BPtRh₂Y in P4/mmm | PET-OMat-S (machine-learned potential) | shear modulus (Hill average): 69.43 GPa | Young's modulus (Hill average): 184.5 GPa | elastic constant C11: 292.3 GPa | elastic constant C12: 128.6 GPa | elastic constant C13: 112.5 GPa | elastic constant C33: 325.8 GPa
Al₂Ni₃PdTi₂ in P4̄m2, +4.5% shear strain between [001] and [100] | hybrid DFT (HSE06) | computed band gap: 0.0 eV
Br₅CdClRbY in P1, +2% uniaxial strain along [001] | DFT (PBEsol) | static dielectric constant: 7
BaInPtSn₂ in Imm2 | DFT (r2SCAN) | volume: 27 Å³ per atom
As₂O₃ in P31c, at 10 GPa | hybrid DFT (HSE06) | computed smallest direct gap: 3.452 eV; vs measured: As2O3 (monoclinic, P21/c) at ambient pressure: band gap = 4.0 eV
Ge₃LaPt in I4mm, -1.5% uniaxial strain along [001] | DFT (PBEsol) (remark: without LO-TO splitting) | highest zone-center phonon: 243 cm⁻¹
Au₂Pt₃Rh₃Zn₄ in I4/mmm, -2.4% uniaxial strain along [001] | DFT (r2SCAN) | density of states within about 0.4 eV of the Fermi level: 0.632 states/eV per atom | energy relative to the unstrained cell: 1.493 meV/atom | uniaxial stress, positive in tension: -1.430 GPa
LaInSe3 in P21/m | DD-RSH-CAM | computed smallest direct gap: 2.105 eV
Au₂In₂SbSn in R3m | PET-OMat-S (machine-learned potential) | formation energy: -0.2 eV per atom
Li₂MgPbSe₄ in I4̄ | r2SCAN+rVV10 | formation energy: -1.0 eV per atom
Ge₂Re₃Sn in P6/mmm, on the lattice of Mn3SnGe2 | LDA (VWN) | computed band gap: 0.0 eV
Au₂Pd₂SbSn in R3m | PET-OMAD-S (machine-learned potential) | formation energy: -0.1 eV per atom
Au₃H₃La₃P₂Sb in R3 | DFT (PBEsol) | bulk modulus: 89 GPa
SrClBr in R-3m | DFT (r2SCAN) | lowest optical phonon at the zone centre (negative if imaginary): 60.61 cm⁻¹
AgAlCd₂Te₄ in I4̄2m | DFT (r2SCAN) | lowest optical phonon at the zone centre (negative if imaginary): 33.11 cm⁻¹ | mean electronic relative permittivity: 7.532 | long-wavelength refractive index (mean over directions): 2.744
ordered AlP₀.₂₅As₀.₅Sb₀.₂₅ in R3m, +2% uniaxial strain along [0001] | PBE0 | computed band gap: 1.7 eV